Ge$_5$As$_2$Te$_8$ in P$\bar{3}$m1, No. 164; r2SCAN+rVV10; bulk modulus 42 GPa
germanium(IV) sulfate in C2/c, No. 15, hole transport; HSE06+SOC (remark: The holes are so heavy that they may hop rather than move in bands, which the calculation assumes); Seebeck coefficient at 600 K (doping 1e+18 per cm³) 868 μV/K; Seebeck coefficient at 600 K (doping 1e+19 per cm³) 670 μV/K; Seebeck coefficient at 600 K (doping 1e+20 per cm³) 472 μV/K; Seebeck coefficient at 600 K (doping 1e+21 per cm³) 274 μV/K